DFT results

At the MACE-MPA-0 (machine-learned potential) level, tetragonal Ag1 Cd2 Ga1 S4 [I-42m, tetragonal] shows an incompressibility of 52 GPa.

At the r2SCAN level, tetragonal Ba1 Ca2 Cu1 Sr1 [P4/mmm, tetragonal] shows an intrinsic resistivity at 300 K of 44 μΩ-cm.

According to PBEsol, ZnHfF6 [Fm-3m] (remark: without LO-TO splitting) has a highest optical phonon frequency at Γ of 668 cm^-1.

At the HSEsol level, MgLaAg2Al [I-4m2] shows a wavenumber of the lowest-lying optical phonon at the Brillouin zone centre (negative if imaginary) of 83.44 cm^-1.

At the r2SCAN level, orthorhombic Co1 Pt1 Ti1 W1 [Pmmm, orthorhombic] shows a cell length a of 3.672 angstrom, a unit-cell parameter b of 3.860 angstrom, a cell parameter along the c axis of 3.948 angstrom, a crystallographic density D_x of 14.41 g/cm³, a mean nearest-neighbour distance of 2.664 angstrom and an average nearest-neighbor distance around Pt (CN = 12) of 2.707 angstrom.

At the MACE-MPA-0 (machine-learned potential) level, tetragonal K2 Mg1 S4 Si1 [I-42m, tetragonal] shows a C44 of 8.38 GPa, a ν_VRH of 0.283, a longitudinal sound speed in the polycrystalline material of 4.442 km/s, a shear sound speed (polycrystalline) of 2.442 km/s and an elastic-constant Debye temperature T_D of 280.0 K.

At the HSE06 level, tetragonal ordered In0.75Ga0.25Sb [P-4m2, tetragonal] shows a wavenumber of the lowest-lying optical phonon at the Brillouin zone centre (negative if imaginary) of 40.44 cm^-1.

At the r2SCAN+rVV10 level, orthorhombic Be1 Se2 Te2 Zn3 [Pmm2, orthorhombic] shows a m_e* of 0.16 mₑ.

According to r2SCAN, hexagonal Cd2 Mn1 Se3 [P6_3mc, hexagonal] (remark: not the ground state) has a magnetization M of 0.8 μ_B/atom.

At the r2SCAN+D4 level, triclinic Al1 Cd1 Na1 S1 Se3 Zn1 [P1, triclinic] (remark: doubtful: it includes the strain energy of another functional's geometry) shows an enthalpy of formation of -1.0 eV/atom.

According to WC, trigonal Al2 In1 N3 [P3m1, trigonal] (uniaxial strain ∥ [0001]: -1%) has a ΔE vs. the undeformed cell of 1.361 meV/atom and a uniaxial stress (tension positive) of -3.407 GPa.

At the GFN1-xTB (tight binding) level, Ga3AlNAs3 [Pmm2] (remark: without LO-TO splitting) shows a highest optical phonon frequency at Γ of 380 cm^-1.

According to HSE06, cubic Ag1 Ca1 H6 Rh1 [F-43m, cubic] (uniaxial strain ∥ [001]: +1.5%) has a calculated electronic band gap of 3.3 eV.

At the PBEsol level, TlGeSbBr6 [P312] (remark: without LO-TO splitting) shows a highest optical phonon frequency at Γ of 178 cm^-1.

At the PBEsol level, Be2Zn3Se4Te [R3m] shows a volume of 21 Å³ per atom.

At the LDA level, tetragonal Cu1 Ir2 Zn1 [P4mm, tetragonal] shows an electronic density of states near the Fermi level (within about 0.4 eV) of 0.735 states/eV per atom.

According to rev-vdW-DF2, hexagonal As1 Ge1 La2 Pd2 [P-6m2, hexagonal] (at 1 GPa) has an electronic density of states near the Fermi level (within about 0.2 eV) of 0.589 states/eV per atom.

At the OFR2 level, VRh2Ir [P4/mmm] shows an electronic density of states near the Fermi level (within about 0.2 eV) of 0.537 states/eV per atom and a Fermi-surface average of v_F of 5.051 10⁵ m/s.

At the r2SCAN+rVV10 level, tetragonal Ge1 P1 Rh2 Sr1 [I4mm, tetragonal] shows an electronic density of states near the Fermi level (within about 0.2 eV) of 0.482 states/eV per atom.

According to PBEsol, trigonal Ga1 In3 N6 Sc2 [P3m1, trigonal] has an incompressibility of 196 GPa.

At the WC level, monoclinic Ba2 La1 Nb1 O6 [C2/m, monoclinic] shows an enthalpy of formation of -3.1 eV/atom.

According to HSE12s, rhombohedral Al3 Sn1 Sr2 [R-3m, rhombohedral] has an electronic density of states near the Fermi level (within about 0.2 eV) of 0.368 states/eV per atom.

At the HSE06 level, tetragonal Ag1 Au2 Zn1 [P4/mmm, tetragonal] (at 12 GPa) shows an electronic density of states near the Fermi level (within about 0.2 eV) of 0.229 states/eV per atom and a Fermi-surface average of v_F of 12.61 10⁵ m/s.

At the HSE06 level, RbMgZnBO3Br2 [R3] (remark: without LO-TO splitting) shows a highest optical phonon frequency at Γ of 1277 cm^-1.

According to LDA, titanium nitride (TiN) ((111) in-plane biaxial strain of -1%) has an electronic density of states near the Fermi level (within about 0.2 eV) of 0.385 states/eV per atom, a Fermi-surface average of v_F of 7.485 10⁵ m/s, a ΔE vs. the undeformed cell of 3.488 meV/atom and an average in-plane normal stress (+ tensile, − compressive) of -6.348 GPa.

At the PET-MAD-S 1.6 (machine-learned potential) level, orthorhombic Au1 W1 [Cmme, orthorhombic] shows an enthalpy of formation of 0.2 eV/atom.

According to SevenNet-l3i5 (machine-learned potential), tetragonal strontium orthogermanate (Sr2GeO4) [I4/mmm, tetragonal] has a volume of 13 Å³ per atom.

At the PBE0 level, cubic sodium oxide (Na2O) [Fm-3m, cubic] shows a calculated smallest direct gap of 4.207 eV.

At the SevenNet-0 (machine-learned potential) level, orthorhombic Al2 Cr3 Fe2 Re1 [Fmmm, orthorhombic] shows a volume of 12 Å³ per atom.

According to HSE06, Mg2SiO4 [P-3m1] (+2% biaxial strain in the (0001) plane) has a calculated electronic band gap of 6.5 eV. In the lab, unstrained Mg2SiO4 (forsterite, Pnma) shows a band gap of 8.7 eV (300 K, normal-incidence specular reflectance).

According to LDA, ThCr2Si2-type LaNi2As2 ((001) in-plane biaxial strain of +1.5%) has a volume of 17 Å³ per atom.

At the r2SCAN level, MoS3 [Imma] shows a volume of 19 Å³ per atom.